Within MACE-MPA-0 (machine-learned potential), the tetragonal Au₂Cu (001) surface (I4/mmm) (slab thickness = 5.5 Å) is found to have a surface energy γ of 0.65 J/m2.